According to DFT (r2SCAN), rhombohedral Fe3AlGe(10-11) (R-3m) (film thickness 16.8 Å) (remark: doubtful) has a surface energy of 1.78 J m⁻².
According to DFT (PBEsol), monoclinic IrCo5(010) (Cm) (film thickness 6.4 Å) has a surface energy of 3.00 J m⁻².
At the HSEsol level, orthorhombic In3Se2(100) (Fdd2) (film thickness 6.1 Å) (remark: doubtful: it includes the strain energy of another functional's geometry) shows a surface energy of 0.28 J m⁻².
According to DFT (PBEsol), tetragonal MnFe2CoNi2(110) (P4/mmm) (film thickness 3.4 Å) has a surface energy of 2.58 J m⁻².
According to r²SCAN+D4, the (100) surface of CaAl4 (I4/mmm) (4.3 Å film) (remark: doubtful: it includes the strain energy of another functional's geometry) has a surface energy of 1.01 J m⁻².
At the DFT (PBEsol) level, orthorhombic Ti2VSi2Ge(100) (Cmmm) (film thickness 10.6 Å) shows a surface energy of 1.73 J m⁻².
At the DFT-LDA level, tetragonal SrCu2AsSb(100) (P4/nmm) (film thickness 8.8 Å) (remark: doubtful: it includes the strain energy of another functional's geometry) shows a surface energy of 0.88 J m⁻².
At the hybrid DFT (HSE06) level, cubic PuRh3(111) (Pm-3m) (film thickness 4.5 Å) (remark: doubtful: it includes the strain energy of another functional's geometry) shows a surface energy of 1.38 J m⁻².